Simulation summary

* amorphous-phase InGaZnO4, O atom (bonded to 3 Ga; 3.03 Å from the defect) at interstitial H (charge -1; as H on metal; nearest metals Ga at 1.6 Å, Zn at 1.7 Å, In at 2.9 Å, Zn at 3.0 Å and Zn at 3.5 Å): LAK on r2SCAN geometries (remark: such values missed their lab check; a learned potential made the glass; usually not the lowest form at this charge; includes a lasting rearrangement of the glass) nuclear quadrupole coupling constant C_Q of ¹⁷O 4.51 MHz
* amorphous-phase Ga2O3, O atom (bonded to 3 Ga at 1.85 to 1.91 Å), sample 3, generated by quenching, no defect introduced: r2SCAN with semicore states (remark: such values missed their lab check; a learned potential made the glass) nuclear quadrupole coupling constant C_Q of ¹⁷O 5.69 MHz
* amorphous In-Ga-Zn oxide (In:Ga:Zn = 1:1:2), O atom (bonded to 1 In, 1 Ga and 1 Zn at 1.82 to 2.17 Å), defect-free, quenched sample 1: LAK on r2SCAN geometries (remark: such values missed their lab check; a learned potential made the glass) nuclear quadrupole coupling constant C_Q of ¹⁷O 5.00 MHz
* In-Ga-Zn oxide (amorphous, 4:2:3 metal atomic ratio), O atom (bonded to 2 In, 1 Ga and 1 Zn; 2.93 Å from the defect) at an O vacancy (charge +2; the missing O was bonded to 2 In, 1 Ga and 1 Zn; nearest metals Zn at 2.0 Å, In at 2.3 Å, In at 2.4 Å, Ga at 2.5 Å and Ga at 2.7 Å): r²SCAN (remark: such values missed their lab check; a learned potential made the glass) nuclear quadrupole coupling constant C_Q of ¹⁷O 2.91 MHz, asymmetry ηQ of the quadrupole coupling tensor 0.55
* In-Ga-Zn oxide (amorphous, 1:1:4 metal atomic ratio), O atom (bonded to 4 Zn; 3.77 Å from the defect) at an O vacancy holding two H (charge +2; as one H on metal and a hydroxyl; the missing O was bonded to 1 Ga and 2 Zn; nearest metals Ga at 1.8 Å, Zn at 1.9 Å, Zn at 2.9 Å, Ga at 3.3 Å and Zn at 3.4 Å): HSE06 on r2SCAN geometries (remark: such values missed their lab check; a learned potential made the glass) nuclear quadrupole coupling constant C_Q of ¹⁷O 4.53 MHz
* In-Ga-Zn oxide (amorphous, 3:1:1 metal atomic ratio), O atom (bonded to 2 In, 1 Ga and 1 Zn at 1.91 to 2.51 Å), sample 3, generated by quenching, no defect introduced: r2SCAN with semicore states (remark: such values missed their lab check; a learned potential made the glass) nuclear quadrupole coupling constant C_Q of ¹⁷O 1.94 MHz
* In-Ga-Zn oxide (amorphous, 2:1:1 metal atomic ratio), O atom (bonded to 2 In and 1 Ga; 2.59 Å from the defect) at an O vacancy (charge +2; the missing O was bonded to 2 In and 2 Zn; nearest metals Zn at 2.2 Å, Zn at 2.4 Å, In at 2.5 Å, In at 2.7 Å and Ga at 2.9 Å): HSE06 on r2SCAN geometries (remark: such values missed their lab check; a learned potential made the glass; includes a lasting rearrangement of the glass) nuclear quadrupole coupling constant C_Q of ¹⁷O 4.68 MHz
* amorphous In-Ga-Zn oxide (In:Ga:Zn = 1:3:2), O atom (bonded to 1 Ga and 2 Zn; 2.63 Å from the defect) at interstitial H (charge -1; as H on metal; nearest metals Zn at 1.7 Å, Zn at 1.7 Å, Ga at 2.8 Å, Ga at 3.0 Å and Ga at 3.4 Å): r²SCAN (remark: such values missed their lab check; a learned potential made the glass; usually not the lowest form at this charge; the sign means little, as η is near 1) nuclear quadrupole coupling constant C_Q of ¹⁷O 4.37 MHz, asymmetry ηQ of the quadrupole coupling tensor 0.93